DFT results

According to DFT (r2SCAN), hexagonal Co6 Ge5 Si1 Zr1 in P-6m2, #187 (remark: doubtful: it includes the strain energy of another functional's geometry) has a formation energy of -0.3 eV/atom.
According to DFT-PBEsol, Ba3WO6 in R-3 has a formation energy of -2.7 eV/atom.
According to DFT-PBE, monoclinic ordered Ge0.8Sn0.2 in C2/m, #12 (remark: doubtful: it includes the strain energy of another functional's geometry) has a formation energy of 0.0 eV/atom.
At the DFT (LDA) level, orthorhombic Si4 Ti2 V1 Zr1 in Pmmm, #47 (remark: doubtful: it includes the strain energy of another functional's geometry) shows a formation energy of -0.5 eV/atom.